Simulation summary

Task: estimate the HSE06 + Boltzmann transport with a constant relaxation time result for InAg2Mg (Fm-3m, No. 225) (r2SCAN-optimized geometry) (remark: the same calculation in r2SCAN missed its lab check on Hall coefficients for a constant mean free path; the lattice has imaginary phonons at 295 K in one or more functionals).
Answer: ordinary weak-field Hall coefficient at 295 K (negative if electron-like) 1.55 ×10⁻¹⁰ m³/C

Q: What does r²SCAN + Boltzmann transport with a constant mean free path give for antiperovskite Sc3InN (Pm-3m) (r2SCAN structure) (remark: this method missed its lab check)?
A: The ordinary weak-field Hall coefficient at 295 K (negative if electron-like) is -3.95 ×10⁻¹⁰ m³/C.

Q: What does HSE06 + Boltzmann transport with a constant relaxation time give for B2 IrSc (Pm-3m, No. 221) (r2SCAN-optimized geometry) (remark: the same calculation in r2SCAN missed its lab check on Hall coefficients for a constant mean free path)?
A: The ordinary weak-field Hall coefficient at 295 K (negative if electron-like) is 1.01 ×10⁻¹⁰ m³/C.

Task: estimate the r²SCAN with spin–orbit coupling + Boltzmann transport with a constant mean free path result for Re2Mo3C (P4132, No. 213) (r2SCAN-optimized geometry) (remark: the same calculation in r2SCAN missed its lab check).
Answer: ordinary weak-field Hall coefficient at 295 K (negative if electron-like) -1.26 ×10⁻¹⁰ m³/C